Calculated properties

## Y₃Au₂Ge (yttrium gold germanide) in P4/mmm
PET-MAD-S 1.6 (machine-learned potential) results
bulk modulus: 76 GPa

## GaAl2NP2 in Imm2
PET-OMAD-S+D3(BJ) (machine-learned potential) results
bulk modulus: 108 GPa

## Cu₂ZnI₄ (copper zinc iodide) in P4̄2m
PBEsol results
bulk modulus: 28 GPa

## InPS in P21/m
PBEsol results
bulk modulus: 67 GPa

## Sr₄GeSe₅ in I4
PET-OMAD-S (machine-learned potential) results
bulk modulus: 43 GPa

## MnGa2Al6 in P-62m
PET-OMat-S (machine-learned potential) results
bulk modulus: 85 GPa

## intermetallic PtNiAl₂ in Cm
MACE-MPA-0 (machine-learned potential) results
bulk modulus: 162 GPa

## intermetallic MoPtNi₂ in I4̄m2
SevenNet-0 (machine-learned potential) results
remark: doubtful: it relaxed to a cell whose proportions differ from the given one's by over 8%
bulk modulus: 212 GPa

## NbPtGe (niobium platinum germanide) in P6₃mc
PBEsol results
bulk modulus: 187 GPa

## AlNbO₄ (aluminum niobium oxide) in F4̄3m
PBEsol+U results
bulk modulus: 95 GPa

## Sc6Al2O in Fm-3m
MACE-MPA-0 (machine-learned potential) results
bulk modulus: 71 GPa

## intermetallic WNbAl₁₀ in P312
PBEsol results
bulk modulus: 123 GPa

## K₃Nb₂BiO₉ (potassium niobium bismuth oxide) in P3̄m1
PBEsol results
bulk modulus: 162 GPa

## intermetallic Ba₂Ag in R3̄m
PBEsol results
bulk modulus: 11 GPa

## GaB₂P₃ in P3m1
HSE06 results
bulk modulus: 131 GPa

## intermetallic TiCo₄Ag₃ in I4/mmm
PBEsol results
remark: doubtful
bulk modulus: 165 GPa

## In3Ga3Sb5As in P3m1
PBEsol results
bulk modulus: 48 GPa

## intermetallic Ti₂NiAu in P4mm
PBEsol results
bulk modulus: 162 GPa

## Cd₃HgS₃Te in P3m1
PET-OMAD-S (machine-learned potential) results
bulk modulus: 53 GPa

## Ir2CuSn in Fm-3m
PET-OMat-S (machine-learned potential) results
bulk modulus: 204 GPa

## BaCaAu₂P₂ (barium calcium gold phosphide) in P3̄m1
PET-OMAD-S (machine-learned potential) results
bulk modulus: 69 GPa

## intermetallic Pd₅Au in P4/mmm
HSE06 results
remark: doubtful: it relaxed to a cell whose proportions differ from the given one's by over 8%
bulk modulus: 169 GPa

## intermetallic MgCo₂In in Fm3̄m
LDA results
bulk modulus: 149 GPa

## Mg3Zn4Se7 in R3m
PET-OMat-S (machine-learned potential) results
bulk modulus: 50 GPa

## FeCo2Al4 in I4/mmm
r2SCAN results
remark: doubtful
bulk modulus: 132 GPa

## V₂RhC (vanadium rhodium carbide) in R3̄m
PBEsol results
bulk modulus: 261 GPa

## Al₅P₂As₂Sb in Imm2
r2SCAN results
bulk modulus: 77 GPa

## intermetallic SrPt₂Ag₃ in P6/mmm
SevenNet-l3i5 (machine-learned potential) results
bulk modulus: 86 GPa

## LiAgGa₂S₄ (lithium silver gallium sulfide) in I4̄2m
PET-MAD-S 1.6 (machine-learned potential) results
bulk modulus: 56 GPa

## Y₃Sc₂GaN₆ (yttrium scandium gallium nitride) in P3m1
PET-OMat-S (machine-learned potential) results
bulk modulus: 169 GPa

## La3As2O in Immm
PBEsol results
bulk modulus: 82 GPa

## HgSb₂Se₂Cl₂ in C2/m
PBEsol results
bulk modulus: 20 GPa